DFT results

AlGaIn10P12 (Cm) by PET-OMat-S (machine-learned potential) => bulk modulus K 61 GPa
Fe5Si(101) surface (P4/mmm), 10.6 Å thin film by PBEsol => specific surface energy 2.86 J/m²